First-principles data

With PET-MAD-S 1.6 (machine-learned potential), we obtain for Al$_3$As$_2$Ga$_3$NP$_3$ in Pm a compression modulus of 84 GPa.
With HISS, we obtain for substitutional Sn on the Ga site in intermetallic CaZn$_3$Ga in I4mm (1 in 5) a density of states within about 0.4 eV of the Fermi energy of 0.320 states/eV per atom.